Simulation summary

Cu$_2$KSe$_4$Ta [Ama2, #40]
functional: r2SCAN+rVV10
enthalpy of formation: -0.8 eV atom⁻¹

CsPt4Ge4 [I4/m]
functional: r2SCAN meta-GGA
enthalpy of formation: -0.5 eV atom⁻¹

FeSi$_2$Tb [Cmcm, #63]
functional: r2SCAN meta-GGA
enthalpy of formation: -0.6 eV atom⁻¹

Cu$_2$MgP$_2$S$_6$ [R3, #146]
functional: HSE06+D3
enthalpy of formation: -0.6 eV atom⁻¹

P$_3$SmZn$_3$ [P6$_3$/mmc, #194]
functional: r2SCAN meta-GGA
enthalpy of formation: -0.7 eV atom⁻¹

Ag$_2$GeS$_2$Te [Imm2, #44]
functional: r2SCAN meta-GGA
enthalpy of formation: -0.2 eV atom⁻¹

CuPbTm [P6$_3$mc, #186]
functional: DFT (PBEsol)
enthalpy of formation: -0.4 eV atom⁻¹

IrGe32Si31 [P-43m]
functional: r2SCAN meta-GGA
enthalpy of formation: 0.0 eV atom⁻¹

Al$_3$Hf$_3$N [Fd$\bar{3}$m, #227]
functional: r2SCAN meta-GGA
enthalpy of formation: -0.9 eV atom⁻¹

Ru$_3$SiV$_2$ [P$\bar{3}$m1, #164]
functional: r2SCAN meta-GGA
enthalpy of formation: -0.5 eV atom⁻¹

Fe$_3$PtSb$_8$ [P2/m, #10]
functional: r2SCAN meta-GGA
enthalpy of formation: -0.1 eV atom⁻¹

NbNi$_4$Rh [F$\bar{4}$3m, #216]
functional: r2SCAN meta-GGA
enthalpy of formation: -0.3 eV atom⁻¹

Dy$_3$Sb$_2$Se [Immm, #71]
functional: r2SCAN+rVV10
enthalpy of formation: -1.6 eV atom⁻¹

Mn2Ni5Ge [Pbam]
functional: r2SCAN meta-GGA
enthalpy of formation: -0.3 eV atom⁻¹

Zr4Cu2In5 [P2/m]
functional: r2SCAN meta-GGA
enthalpy of formation: -0.3 eV atom⁻¹

ordered Sr$_{0.5}$Ca$_{0.5}$Ag [Pmma, #51]
functional: r2SCAN meta-GGA
enthalpy of formation: -0.3 eV atom⁻¹

LuMoO$_4$ [P2/c, #13]
functional: r2SCAN meta-GGA
enthalpy of formation: -2.9 eV atom⁻¹

Ag$_8$Ga$_7$O$_{16}$Sb [P1, #1]
functional: r2SCANh
enthalpy of formation: -1.3 eV atom⁻¹

calcium nitride (Ca$_3$N$_2$) [Ia$\bar{3}$, #206]
functional: r2SCAN meta-GGA
enthalpy of formation: -1.0 eV atom⁻¹
experimental value: formation enthalpy = -103.2 kcal/mol

MnTe$_3$V [P2$_1$/m, #11]
functional: r2SCAN+rVV10
enthalpy of formation: -0.5 eV atom⁻¹

AlNaO$_4$Si [P2$_1$3, #198]
functional: r2SCAN+rVV10
enthalpy of formation: -3.0 eV atom⁻¹
experimental value: AlNaO4Si (nepheline, P63): formation enthalpy = -2092.8 kJ/mol (298 K)

CdI2-type manganese(II) iodide
functional: r2SCAN+rVV10
enthalpy of formation: -0.8 eV atom⁻¹
experimental value: formation enthalpy = -59.3 kcal/mol (298 K)

AuBi$_5$Sr$_8$ [I$\bar{4}$, #82]
functional: r2SCAN+rVV10
enthalpy of formation: -1.1 eV atom⁻¹

vanadium nitride (VN) [I4/mmm, #139]
functional: r2SCANh
enthalpy of formation: -1.4 eV atom⁻¹
experimental value: VN (Fm-3m): formation enthalpy = -217.2 kJ/mol, or -1.126 eV/atom (298 K)